RPBE run on NbMo intermetallic (space group Cmmm, No. 65), +3.6% shear strain between [010] and [001] finished: average DOS within approximately ±0.2 eV of the Fermi level = 0.627 states/eV per atom, average Fermi velocity = 7.580 10⁵ m/s
WC run on Hf3Nb2N5 (space group R-3m), at 3 GPa finished: average DOS within approximately ±0.2 eV of the Fermi level = 0.344 states/eV per atom
GFN1-xTB (tight binding) run on GeC (space group Imm2, No. 44) finished: average DOS within approximately ±0.2 eV of the Fermi level = 0.237 states/eV per atom
PBEsol run on ordered PdGe0.5Si0.5 (space group Pmc21, No. 26), +1.8% shear strain between [001] and [100] finished: average DOS within approximately ±0.2 eV of the Fermi level = 0.283 states/eV per atom, E_strain = 1.300 meV/atom, σ_shear = 1.519 GPa
LDA run on ReB4 (rhenium boride) (space group Immm, No. 71), +0.75% biaxial strain in the (010) plane finished: average DOS within approximately ±0.2 eV of the Fermi level = 0.212 states/eV per atom
MS2 run on NiAu2CdZn4 (space group R-3m) finished: average DOS within approximately ±0.2 eV of the Fermi level = 0.310 states/eV per atom
PBEsol run on CaAg2SiO4 (space group I-42m, No. 121) finished: average DOS within approximately ±0.2 eV of the Fermi level = 0.030 states/eV per atom
PBEsol run on Ti4CN (space group I-4m2, No. 119), +2% uniaxial strain along [100], other dimensions held finished: average DOS within approximately ±0.2 eV of the Fermi level = 0.549 states/eV per atom, E_strain = 5.664 meV/atom, applied uniaxial stress (σ > 0 for tension) = 7.487 GPa
PBE run on epsilon-TaN (space group P-62m, No. 189), -0.75% biaxial strain in the (10-10) plane finished: average DOS within approximately ±0.2 eV of the Fermi level = 0.096 states/eV per atom, E_strain = 2.666 meV/atom, mean in-plane stress (negative in compression) = -4.813 GPa
LDA run on Ag2BiPO6 (space group R3), +1.2% uniaxial strain along [0001] (remark: doubtful) finished: average DOS within approximately ±0.2 eV of the Fermi level = 0.186 states/eV per atom
LDA run on MoReSSe3 (space group P3m1, No. 156) finished: average DOS within approximately ±0.2 eV of the Fermi level = 0.438 states/eV per atom
PBEsol run on Nb3MoN4 (niobium molybdenum nitride) (space group Pmm2, No. 25), +4.5% uniaxial strain along [010] finished: average DOS within approximately ±0.2 eV of the Fermi level = 0.307 states/eV per atom, E_strain = 43.57 meV/atom, applied uniaxial stress (σ > 0 for tension) = 29.22 GPa
PBEsol run on ordered TiSi0.75Ge0.25 (space group P2/m, No. 10), +1.2% biaxial strain in the (001) plane finished: average DOS within approximately ±0.2 eV of the Fermi level = 0.516 states/eV per atom, E_strain = 1.882 meV/atom, mean in-plane stress (negative in compression) = 2.079 GPa
r2SCAN run on ordered Si0.5Ge0.5 (space group P63/mmc, No. 194) finished: average DOS within approximately ±0.2 eV of the Fermi level = 0.337 states/eV per atom, average Fermi velocity = 11.79 10⁵ m/s, G_VRH = 33.03 GPa, Hill-averaged Young's modulus = 87.13 GPa, ΔE relative to Cm = 456.8 meV/atom
WC run on LiPd2Sn2 (space group P4/nmm) (remark: doubtful) finished: average DOS within approximately ±0.2 eV of the Fermi level = 0.389 states/eV per atom
PBEsol run on β-CdAu finished: average DOS within approximately ±0.2 eV of the Fermi level = 0.242 states/eV per atom, average Fermi velocity = 15.17 10⁵ m/s
PBEsol run on CSi3 (space group R3m, No. 160) finished: average DOS within approximately ±0.2 eV of the Fermi level = 0.215 states/eV per atom, average Fermi velocity = 7.587 10⁵ m/s
LDA run on GaBNAs (space group P3m1, No. 156), on the lattice of AlBNAs finished: average DOS within approximately ±0.2 eV of the Fermi level = 0.218 states/eV per atom
GFN1-xTB (tight binding) run on Si2CGe (space group R3m, No. 160), +1.6% biaxial strain in the (0001) plane finished: average DOS within approximately ±0.2 eV of the Fermi level = 0.086 states/eV per atom, E_strain = 4.902 meV/atom, mean in-plane stress (negative in compression) = 2.971 GPa
AM05 run on AlB2-type Ga2Ca (space group P6/mmm, No. 191) finished: average DOS within approximately ±0.2 eV of the Fermi level = 0.476 states/eV per atom, average Fermi velocity = 5.655 10⁵ m/s
PBEsol run on PbGe3 (lead germanide) (space group P-4m2, No. 115) finished: average DOS within approximately ±0.2 eV of the Fermi level = 0.123 states/eV per atom, G_VRH = 26.40 GPa, Hill-averaged Young's modulus = 67.56 GPa, C11 = 88.37 GPa, C12 = 27.49 GPa, C13 = 37.89 GPa
r2SCAN+D3(BJ) run on TaPt2S6 (tantalum platinum sulfide) (space group C2/m, No. 12), on the lattice of TaPt2Se6 finished: average DOS within approximately ±0.2 eV of the Fermi level = 0.498 states/eV per atom
WC run on HfWNb2Si4 (hafnium tungsten niobium silicide) (space group Pmmm, No. 47), at 20 GPa finished: average DOS within approximately ±0.2 eV of the Fermi level = 0.473 states/eV per atom
LDA (VWN) run on 2H-Ag, started as hcp finished: average DOS within approximately ±0.2 eV of the Fermi level = 0.291 states/eV per atom, average Fermi velocity = 12.89 10⁵ m/s